r2SCAN+rVV10 predicts that ordered Ba0.75Sr0.25Te (No. 65) has a modulus of rigidity (G) of 19.5 GPa, an elastic modulus (E) of 49.0 GPa, a Poisson's ratio (μ) of 0.26, a calculated density of 5.03 g/cm3, a K of 33.4 GPa and a universal elastic anisotropy index of 1.4.

r2SCAN predicts that Sc4Cu2AuZn intermetallic (No. 166) has a modulus of rigidity (G) of 44.1 GPa, an elastic modulus (E) of 115 GPa, a Poisson's ratio (μ) of 0.30, a calculated density of 6.57 g/cm3, a K of 96.2 GPa and a universal elastic anisotropy index of 0.61.

When MoS2 (P63/mmc) is measured, the Young's modulus is 330 GPa (suspended thin sheets, average), the density is 5.06 g/cm³ (molybdenite) and the bulk modulus is 53.4 GPa. r2SCAN+rVV10 gives 2H-MoS2 (No. 194) a modulus of rigidity (G) of 39.5 GPa, an elastic modulus (E) of 96.5 GPa, a Poisson's ratio (μ) of 0.22, a calculated density of 4.90 g/cm3, a K of 40.3 GPa and a universal elastic anisotropy index of 5.5.

r2SCAN predicts that TaNbRu intermetallic (No. 156) has a modulus of rigidity (G) of 108 GPa, an elastic modulus (E) of 282 GPa, a Poisson's ratio (μ) of 0.31, a calculated density of 12.7 g/cm3, a K of 241 GPa and a universal elastic anisotropy index of 0.49.